Computed values

gaseous GeH2(OH)2, name: dihydroxygermane / r²SCAN-D4//ωB97X-D3(BJ) (remark: not checked against measurements) / vertical IP: 10.75 eV / adiabatic ionization energy (AIE): 10.23 eV
gaseous TeHBr, name: bromohydridotellurium / ωB97M-V//ωB97X-D3(BJ) (remark: not checked against measurements) / vertical IP: 8.80 eV / adiabatic ionization energy (AIE): 8.76 eV / EA_vert: 0.79 eV / EA (adiabatic): 1.85 eV / vertical detachment energy of the anion: 2.76 eV
gaseous SnClBr, name: bromochlorotin / ωB97M-V//ωB97X-D3(BJ) (remark: not checked against measurements) / vertical IP: 9.90 eV / adiabatic ionization energy (AIE): 9.69 eV / EA_vert: 1.43 eV / EA (adiabatic): 1.67 eV / vertical detachment energy of the anion: 1.81 eV
gaseous PdCp(OH), name: (cyclopentadienyl)(hydroxo)palladium / B2GP-PLYP-D3(BJ)//ωB97X-D3(BJ) (remark: not checked against measurements; a ground state's spin is unsure) / vertical IP: 7.35 eV / adiabatic ionization energy (AIE): 7.12 eV / EA_vert: 1.35 eV / EA (adiabatic): 1.87 eV
gaseous HfH2, name: hafnium dihydride / CCSD(T)//ωB97X-D3(BJ) (remark: not checked against measurements) / vertical IP: 7.30 eV / adiabatic ionization energy (AIE): 7.08 eV / EA_vert: 0.56 eV / EA (adiabatic): 0.67 eV / vertical detachment energy of the anion: 0.75 eV
gaseous Ti(NEtMe)4, name: tetrakis(ethylmethylamido)titanium / B2GP-PLYP-D3(BJ)//ωB97X-D3(BJ) (remark: not checked against measurements) / vertical IP: 7.21 eV / adiabatic ionization energy (AIE): 6.59 eV / EA (adiabatic): 0.14 eV / vertical detachment energy of the anion: 0.63 eV
gaseous SiMe2(NH2), name: amidodimethylsilicon / CCSD(T)//ωB97X-D3(BJ) (remark: not checked against measurements) / vertical IP: 6.80 eV / adiabatic ionization energy (AIE): 5.70 eV / EA_vert: 0.24 eV / EA (adiabatic): 0.83 eV / vertical detachment energy of the anion: 1.54 eV
gaseous SiMe(NEt2), name: (diethylamido)(methyl)silicon / CCSD(T)//ωB97X-D3(BJ) (remark: not checked against measurements) / vertical IP: 7.90 eV / adiabatic ionization energy (AIE): 7.46 eV
gaseous Ir(MeCp)(CO)2, name: dicarbonyl(methylcyclopentadienyl)iridium / ωB97M-V//ωB97X-D3(BJ) (remark: not checked against measurements) / vertical IP: 7.54 eV / adiabatic ionization energy (AIE): 7.17 eV / EA (adiabatic): 0.07 eV / vertical detachment energy of the anion: 1.17 eV
gaseous MnF, name: manganese monofluoride / CCSD(T)//ωB97X-D3(BJ) (remark: not checked against measurements) / vertical IP: 8.16 eV / adiabatic ionization energy (AIE): 8.05 eV / EA_vert: 1.19 eV / EA (adiabatic): 1.22 eV / vertical detachment energy of the anion: 1.27 eV
gaseous MoOBr2, name: dibromooxomolybdenum / CCSD(T)//ωB97X-D3(BJ) (remark: not checked against measurements) / vertical IP: 9.08 eV / adiabatic ionization energy (AIE): 8.95 eV / EA_vert: 2.11 eV / EA (adiabatic): 2.24 eV / vertical detachment energy of the anion: 2.26 eV
gaseous GaMe(NH3), name: ammine(methyl)gallium / B2GP-PLYP-D3(BJ)//ωB97X-D3(BJ) (remark: not checked against measurements) / vertical IP: 6.94 eV / adiabatic ionization energy (AIE): 6.60 eV